{"formula": "α-cristobalite SiO2(101) with 4.9 Q³ silanols/nm²", "case": "Si atom (in C3H9O3Si; bonded to 3 O, and to O of the surface) of the adsorbed product of the step O-H* + SiPh(OMe)3 → O-Si(OMe)3* + C6H6, surface coverage 0.61 nm⁻²", "xc": "r²SCAN+rVV10", "remark": "the product may have lower forms", "smallest bonded Si–O distance [Å]": 1.61, "Si-O bond length (max) [Å]": 1.63, "length of the Si-O bond to the substrate [Å]": 1.61, "height above the topmost non-hydrogen atom of the adsorbate-free surface [Å]": 1.1}